First-principles data

Crystal & System & Functional & Remark & Upper-bound log10 k(p→∞) at 200 °C, with k in s⁻¹ & Upper-bound log10 k(p→∞) at 300 °C, with k in s⁻¹ & Upper-bound log10 k(p→∞) at 400 °C, with k in s⁻¹ \\
\hline
the gas-phase reaction GaCl2(acac) → GaCl2 + acac & acac: acetylacetonato & a collision-limit estimate on ωB97M(2)//PBE0-D3(BJ) & not checked against measurements & -27.9 & -19.4 & -13.4 \\
gas-phase reaction Hf(NMe2)3(OH) → Hf(NMe2)3 + OH & - & a collision-limit estimate on ωB97M(2)//PBE0-D3(BJ) & not checked against measurements & -44.4 & -33.8 & -26.3 \\